First-principles data

Task: estimate the r²SCAN+rVV10 result for Li₂NiS₂ (No. 164).
Answer: density ρ 3.15 g/cc, formation energy with respect to competing phases 111 meV per atom and cohesion energy 3.85 eV atom⁻¹